Computed values

According to r²SCAN, Mn diffusing along the Σ11 (113)[1-10] STGB of fcc Rh (remark: this method missed its lab check) has an E_segr vs the solute in its ground-state site in bulk Rh (<0 = bound) of -0.08 eV.